Computed values

Compound; Symmetry; Case; Functional; Remark; Result
otherwise clean (001) surface of GaAs in the β2(2×4) structure; -; reaction C2H5* → C2H5(g) (desorption of a radical) at a surface As atom, a neighbouring As bears nothing, the dimer is a top one, 2.55 nm² cell; rev-vdW-DF2//r2SCAN+rVV10; not checked against measurements; energy of desorption 1.39 eV
bare ruthenium (0001) substrate; -; "band of the torsion of CH3 bonded to N (mixed with the skeletal bend at N bonded to two C, Hf and Ru; rock of CH3 bonded to N; the higher in wavenumber of 2 such; one mode per cell) at the reacting site after the step Hf(NMe2)4 → Hf(NMe2)3* + NMe2*, simulation cell of 1.0 nm²"; GGA-PBEsol; "not checked against measurements; the product may have lower forms"; surface-normal component of the infrared intensity per cell 0.6 km/mol
H-Si(111) surface with each top Si atom singly terminated; -; etch step (*Si)SiH(OH)2 + HCl(g) → *SiH + SiHCl(OH)2(g) (HCl breaking the last Si-Si back bond), in-plane cell area of 1.15 nm²; r2SCAN+rVV10; -; "out-of-plane dipole change per cell at the transition state (relative to the surface before reaction, positive outwards) -0.38 e Å; Hirshfeld charge at the saddle point on the Cl atom taking part in the reaction -0.20 e; Hirshfeld charge at the saddle point on the H atom taking part in the reaction -0.02 e; Δμ_⊥ per cell (outward positive, post-step minus pre-step surface, any gas product gone) -0.11 e Å"
wurtzite-type AlN with zinc substituted on 16.7% and zirconium on 16.7% of the cation sites; -; (0001) film, -2% biaxial strain, one Al32Zn8Zr8N48 SQS; r2SCAN+rVV10; -; "mean Born effective charge of Al, ⊥ c 2.64 e; mean Z*_33 of Al (3 ∥ c) 2.74 e; mean Born effective charge of Zn, ⊥ c 1.78 e; mean Z*_33 of Zn (3 ∥ c) 1.94 e; mean Born effective charge of Zr, ⊥ c 3.98 e; mean Z*_33 of Zr (3 ∥ c) 4.22 e"
(101)-oriented alpha-cristobalite SiO2 with 4.9 Q3 Si-OH surface sites per nm²; -; "band of the bend of OH bonded to Si (the lower in wavenumber of 2 such; 3 modes per cell) at the reacting site after the step O-H* + SiPh(OMe)3 → O-SiPh(OMe)2* + MeOH, simulation cell of 1.6 nm²"; rev-vdW-DF2; "such values missed their lab check in r2SCAN+rVV10; the product may have lower forms"; intensity-weighted band center in the harmonic approximation 912 cm-1
amorphous-phase InGaZnO4; -; "In atom (bonded to 5 O; to 6 O without the defect; 2.21 Å from the defect) at an O vacancy (charge 0; the missing O was bonded to 2 In and 1 Ga; nearest metals In at 1.4 Å, Ga at 1.7 Å, In at 2.2 Å, Ga at 3.7 Å and Ga at 3.7 Å)"; r²SCAN; "not checked against measurements; a learned potential made the glass; with the core hole its sign may differ"; "initial-state chemical shift of the In 1s binding energy from its mean in the defect-free film 0.14 eV; initial-state In 1s core-level binding energy shift relative to the same atom in the defect-free structure 0.63 eV"
wurtzite ZnO; P63mc; Pt on Zn's site, charge +1, spin 1/2, about Cs symmetry, nucleus: O with 3 Zn at 1.93 to 2.03 Å and 1 Pt at 2.03 Å, 2.03 Å from the atom with the most spin, mean of 2 alike; HSE; -; integrated p spin density inside the atomic PAW sphere 0.033 electrons
shorted metal-ferroelectric-metal structure of Pca2_1 ZrO2(001) with C-terminated TaC(111) as top and bottom electrodes; -; 8 cation planes thick, rock-salt TaC strained to fit the film, abrupt single-domain model, polarization counted from cubic fluorite, at the interface that the polarization points toward; r2SCAN+rVV10; "not checked against measurements; an electrode reconstructed; the film reconstructed here"; "O(film)–C(electrode) contacts per unit interface area 5.0 per nm²; shortest O(film)–C(electrode) distance 1.38 Å; ⟨d⟩ of O(film)–C(electrode) contacts 1.39 Å; Zr(film)–C(electrode) contacts per unit interface area 17.5 per nm²; shortest Zr(film)–C(electrode) distance 2.22 Å; ⟨d⟩ of Zr(film)–C(electrode) contacts 2.52 Å"